N on O's site in amorphous InGaZnO4 (at an O site originally bonded to Ga at 1.92 Å, Zn at 1.94 Å, Zn at 1.99 Å, Zn at 2.06 Å) was studied in hybrid DFT (HSE06) (remark: a learned potential made the glass; not checked against measurements, and a related check on crystals missed; one site in one model), where its charge-state transition level (+/−) referenced to the VBM equals 1.27 eV.
N_i diffusion in 4H-SiC (path: the lowest for long-range travel within one plane, charge -1) was studied in DFT (r2SCAN) (remark: a rival form or path lies close; not checked against measurements), where its minimum eigenvalue of ΔPij = Pij(saddle) − ⟨Pij(ground state)⟩, averaged over orientations, P being the elastic dipole tensor (positive for expansion) equals -11.3 eV, its ΔP2 (ΔP1 ≤ ΔP2 ≤ ΔP3), principal values of the saddle-point elastic dipole minus the orientation-averaged ground-state dipole, positive = expansive equals 2.6 eV and its ΔP_max, largest principal elastic dipole of the transition state after subtracting the orientation-averaged ground-state dipole (positive for dilatation of the crystal) equals 14.7 eV.